Calculated properties

According to r2SCAN meta-GGA, an O atom (neighbours Ga at 2.12 Å (which has 5 O), In at 2.12 Å (6 O), In at 2.17 Å (5 O), In at 2.18 Å (4 O); 3.75 Å from the defect) at an O vacancy with one H 2.6 Å away (charge 0; as H on metal; the missing O was bonded to 4 In; the metals nearest to the vacant site are In at 2.1 Å, In at 2.2 Å, In at 2.6 Å, In at 2.7 Å and Ga at 3.6 Å) in low-density non-crystalline InGaZnO₄ (mass density 5.53 g/cm³) (remark: not checked against measurements; a learned potential made the glass; this form is never the stable one in HSE06) has a ¹⁷O isotropic hyperfine coupling constant of -35.5 MHz, a principal ¹⁷O HFCC (smallest in magnitude) of -25.0 MHz, an intermediate-magnitude principal value of the ¹⁷O hyperfine tensor of -25.2 MHz and a ¹⁷O hyperfine tensor eigenvalue of greatest magnitude of -56.3 MHz.
According to HSE06 on r2SCAN geometries, an O atom (neighbours Zn at 1.91 Å (which has 3 O), Zn at 1.94 Å (4 O), Zn at 2.01 Å (4 O), Zn at 2.14 Å (4 O); 3.49 Å from the defect) at an O vacancy holding one H (charge 0; as H on metal; the missing O was bonded to 2 In and 2 Zn; nearest metals In at 2.0 Å, Zn at 2.1 Å, In at 2.2 Å, Zn at 2.2 Å and Zn at 3.5 Å) in amorphous oxide with a metal composition of In:Ga:Zn = 1:1:2 (remark: not checked against measurements; a learned potential made the glass; this form is never the stable one in HSE06) has a ¹⁷O isotropic hyperfine coupling constant of -23.3 MHz, a principal ¹⁷O HFCC (smallest in magnitude) of -16.6 MHz, an intermediate-magnitude principal value of the ¹⁷O hyperfine tensor of -16.7 MHz and a ¹⁷O hyperfine tensor eigenvalue of greatest magnitude of -36.6 MHz.
According to LAK on r2SCAN geometries, an O atom (neighbours Ga at 1.88 Å (which has 3 O), Ga at 1.90 Å (5 O), Zn at 2.04 Å (5 O); 3.01 Å from the defect) at an O vacancy (charge +1; the missing O was bonded to 2 Ga and 1 Zn; nearest metals Ga at 1.9 Å, Zn at 2.2 Å, Ga at 2.7 Å, Ga at 3.1 Å and Ga at 3.3 Å) in amorphous Ga-Zn mixed oxide with a molar Ga-to-Zn ratio of 2:1 (remark: not checked against measurements; a learned potential made the glass; this form is never the stable one in HSE06) has a ¹⁷O isotropic hyperfine coupling constant of -48.2 MHz, a principal ¹⁷O HFCC (smallest in magnitude) of -36.8 MHz, an intermediate-magnitude principal value of the ¹⁷O hyperfine tensor of -37.0 MHz and a ¹⁷O hyperfine tensor eigenvalue of greatest magnitude of -70.9 MHz.